[DFT-r2SCAN] Li10SrLa4Al4SiO20 [Cm], (010) slab: surface energy per unit area = 1.4 J/m^2
[r2SCAN+rVV10] CsLiMoO4 [F-43m], (111) slab (remark: may be polar): surface energy per unit area = 0.5 J/m^2
[DFT-r2SCAN] Re3TcGa2Al2Si4 [P4mm], (110) slab: surface energy per unit area = 2.8 J/m^2
[DFT-r2SCAN] SrIrTlH6 [F-43m], (111) slab: surface energy per unit area = 0.3 J/m^2
[DFT-r2SCAN] BaZnSi [P4/nmm], (001) slab: surface energy per unit area = 0.2 J/m^2
[DFT-r2SCAN] InAlCl4 [P2_1/c], (12-1) slab: surface energy per unit area = 0.1 J/m^2
[DFT-r2SCAN] LiTiTa3N5 [C2/m], (150) surface: surface energy per unit area = 2.3 J/m^2
[DFT-r2SCAN] AlF4 [I41/amd], (100) surface (remark: may be polar): surface energy per unit area = 0.9 J/m^2
[DFT-r2SCAN] ZrSn3O8 [P2/m], (001) slab: surface energy per unit area = 1.4 J/m^2
[DFT-r2SCAN] RbTbS2 [R-3m], (0001) slab: surface energy per unit area = 0.5 J/m^2
[DFT-r2SCAN] PdAu2 [P-3m1], (01-12) slab: surface energy per unit area = 1.2 J/m^2
[DFT-r2SCAN] Na3PtAu2Sn3 [P-62m], (21-30) surface: surface energy per unit area = 0.6 J/m^2
[r2SCAN+rVV10] HgAl2SnSe2S4 [P-4], (001) slab: surface energy per unit area = 0.1 J/m^2
[r2SCAN+rVV10] COS [R3m], (10-11) slab: surface energy per unit area = 0.1 J/m^2
[DFT-r2SCAN] ZnAu2O4 [Fddd], (001) slab (remark: may be polar): surface energy per unit area = 1.1 J/m^2
[r2SCAN+rVV10] BaAl2Te4 [Fddd], (110) slab: surface energy per unit area = 0.4 J/m^2